Calculated properties

BaAuZn2Al (space group I4mm, #107)
functional: r2SCAN
bare conduction-electron plasma energy E_p: 4.41 eV
minimum unscreened plasma energy over polarizations: 4.26 eV
ħω of the lowest plasmon: 10.42 eV
localised surface plasmon Q factor (−ε_1/ε_2) for 633 nm light: 0.80
fraction of incident sunlight absorbed by an opaque specimen: 33 %
luminous transmittance of a 10 nm thick film: 27 %

Rh3IrGa4 (space group P4/mmm)
functional: r2SCAN
bare conduction-electron plasma energy E_p: 5.06 eV
ħω of the lowest plasmon: 19.61 eV
fraction of incident sunlight absorbed by an opaque specimen: 47 %
luminous transmittance of a 10 nm thick film: 27 %
spectral extent of optical hyperbolicity: 0.00 eV
average interband dielectric loss factor ε″ over the 800–2500 nm band: 20

Ba2MgIr4Si4 (space group Cmcm, #63)
functional: r2SCAN
bare conduction-electron plasma energy E_p: 2.22 eV
minimum unscreened plasma energy over polarizations: 1.01 eV
ħω of the lowest plasmon: 14.33 eV
fraction of incident sunlight absorbed by an opaque specimen: 54 %
luminous transmittance of a 10 nm thick film: 33 %
spectral extent of optical hyperbolicity: 0.00 eV

Sc3Mg4Al (space group Immm, #71)
functional: r2SCAN
bare conduction-electron plasma energy E_p: 3.32 eV
minimum unscreened plasma energy over polarizations: 2.80 eV
ħω of the lowest plasmon: 12.45 eV
localised surface plasmon Q factor (−ε_1/ε_2) for 633 nm light: 0.58
fraction of incident sunlight absorbed by an opaque specimen: 36 %
luminous transmittance of a 10 nm thick film: 26 %

YAu3Zn2 (space group P63/mmc, #194)
functional: r2SCAN
bare conduction-electron plasma energy E_p: 5.57 eV
ħω of the lowest plasmon: 11.79 eV
localised surface plasmon Q factor (−ε_1/ε_2) for 633 nm light: 0.78
fraction of incident sunlight absorbed by an opaque specimen: 30 %
luminous transmittance of a 10 nm thick film: 30 %
spectral extent of optical hyperbolicity: 0.00 eV

Hf3TaNi2 (space group Fmm2, #42)
functional: r2SCAN
bare conduction-electron plasma energy E_p: 2.77 eV
minimum unscreened plasma energy over polarizations: 2.33 eV
ħω of the lowest plasmon: 17.76 eV
localised surface plasmon Q factor (−ε_1/ε_2) for 633 nm light: 0.33
fraction of incident sunlight absorbed by an opaque specimen: 35 %
luminous transmittance of a 10 nm thick film: 21 %

Mg2Ir12Si7 (space group P-6, #174)
functional: r2SCAN
bare conduction-electron plasma energy E_p: 1.42 eV
minimum unscreened plasma energy over polarizations: 0.91 eV
ħω of the lowest plasmon: 23.92 eV
fraction of incident sunlight absorbed by an opaque specimen: 46 %
luminous transmittance of a 10 nm thick film: 23 %
spectral extent of optical hyperbolicity: 0.00 eV

SrRh4Sn2 (space group P42/mnm, #136)
functional: r2SCAN
bare conduction-electron plasma energy E_p: 3.33 eV
minimum unscreened plasma energy over polarizations: 2.95 eV
ħω of the lowest plasmon: 13.02 eV
localised surface plasmon Q factor (−ε_1/ε_2) for 633 nm light: 0.05
fraction of incident sunlight absorbed by an opaque specimen: 40 %
luminous transmittance of a 10 nm thick film: 19 %

Sr2Mo2N5 (space group Pmm2)
functional: r2SCAN
bare conduction-electron plasma energy E_p: 2.16 eV
minimum unscreened plasma energy over polarizations: 1.75 eV
ħω of the lowest plasmon: 0.96 eV
optical transparency window width ΔE above the plasmon: 0.00 eV
fraction of incident sunlight absorbed by an opaque specimen: 72 %
luminous transmittance of a 10 nm thick film: 58 %

V4BC2 (space group Cmcm, #63)
functional: r2SCAN
bare conduction-electron plasma energy E_p: 2.69 eV
minimum unscreened plasma energy over polarizations: 2.45 eV
ħω of the lowest plasmon: 12.29 eV
localised surface plasmon Q factor (−ε_1/ε_2) for 633 nm light: 0.00
fraction of incident sunlight absorbed by an opaque specimen: 42 %
luminous transmittance of a 10 nm thick film: 23 %

Nb2RhAu (space group P4/mmm, #123)
functional: r2SCAN
bare conduction-electron plasma energy E_p: 6.00 eV
minimum unscreened plasma energy over polarizations: 4.97 eV
ħω of the lowest plasmon: 12.46 eV
localised surface plasmon Q factor (−ε_1/ε_2) for 633 nm light: 0.28
fraction of incident sunlight absorbed by an opaque specimen: 34 %
luminous transmittance of a 10 nm thick film: 18 %

BaHfBi2 (space group R-3m, #166)
functional: r²SCAN+rVV10
bare conduction-electron plasma energy E_p: 2.18 eV
minimum unscreened plasma energy over polarizations: 1.92 eV
ħω of the lowest plasmon: 10.56 eV
fraction of incident sunlight absorbed by an opaque specimen: 56 %
luminous transmittance of a 10 nm thick film: 39 %
spectral extent of optical hyperbolicity: 0.00 eV

Hf4NiAs (space group I422, #97)
functional: r2SCAN
bare conduction-electron plasma energy E_p: 2.88 eV
minimum unscreened plasma energy over polarizations: 2.55 eV
ħω of the lowest plasmon: 18.85 eV
localised surface plasmon Q factor (−ε_1/ε_2) for 633 nm light: 0.06
fraction of incident sunlight absorbed by an opaque specimen: 42 %
luminous transmittance of a 10 nm thick film: 29 %

Tm3Cu4Sn4 (space group C2/m, #12)
functional: r2SCAN
bare conduction-electron plasma energy E_p: 3.20 eV
minimum unscreened plasma energy over polarizations: 2.50 eV
ħω of the lowest plasmon: 14.36 eV
fraction of incident sunlight absorbed by an opaque specimen: 49 %
luminous transmittance of a 10 nm thick film: 22 %
spectral extent of optical hyperbolicity: 0.00 eV

full-Heusler Rh2HfIn
functional: r2SCAN
bare conduction-electron plasma energy E_p: 4.71 eV
ħω of the lowest plasmon: 14.10 eV
fraction of incident sunlight absorbed by an opaque specimen: 51 %
luminous transmittance of a 10 nm thick film: 36 %
average interband dielectric loss factor ε″ over the 800–2500 nm band: 14

MoNi3Pd3 (space group P63/m, #176)
functional: r2SCAN
bare conduction-electron plasma energy E_p: 2.18 eV
minimum unscreened plasma energy over polarizations: 2.10 eV
ħω of the lowest plasmon: 8.90 eV
localised surface plasmon Q factor (−ε_1/ε_2) for 633 nm light: 0.28
fraction of incident sunlight absorbed by an opaque specimen: 31 %
luminous transmittance of a 10 nm thick film: 12 %